Calculated properties

rev-vdW-DF2 run on pyridine adsorbed on bare cubic TaN(100), distorted, coverage 0.65 per nm², intact (remark: the thin slab distorts; the surface is metastable, as it has a lower form) finished: shortest adsorbate–surface N–Ta distance = 2.14 Å